Simulation summary

Crystal; Case; Method; Remark; Work function [eV]
Mo1 Se1 Te1; bromine atom occupying a tellurium lattice site (BrTe) (site 1 of 2) in a sheet, doped with 8.33% bromine; LDA; doubtful; 5.0